DFT results

HSE06 gives Ga-site Ru in GaN (charge +2, spin 1/2, about Cs symmetry, nucleus: Ga with 4 N at 1.92 to 2.02 Å, 3.24 Å from the atom with the most spin, mean of 2 alike) a ⁶⁹Ga quadrupolar coupling constant C_Q of 27.9 MHz, a η of 0.16, a N↑ − N↓ in the atom's Voronoi cell of 0.003 electrons, a p contribution to the site's PAW-sphere spin magnetisation of 0.002 electrons and an atomic d spin population ρ_d (PAW sphere) of 0.001 electrons.
HSE06 predicts that Ga-site Li in monoclinic Ga₂O₃ (charge -1, spin 1/2, on the Ga site with 4 O at a mean 1.84 Å, about Cs symmetry, nucleus: Ga with 6 O at 1.93 to 2.12 Å, 4.7 Å from the atom with the most spin, mean of 2 alike) has a ⁶⁹Ga quadrupolar coupling constant C_Q of 12.8 MHz, a η of 0.08 and a N↑ − N↓ in the atom's Voronoi cell of 0.000 electrons.